DFT results

1. the gas-phase dissociative ionization e⁻ + Si(iPr)Cl3 → SiCl3⁺ + iPr + 2 e⁻: r²SCAN-D4//ωB97X-D3(BJ) (remark: not checked against measurements) thermochemical threshold at 0 K 11.31 eV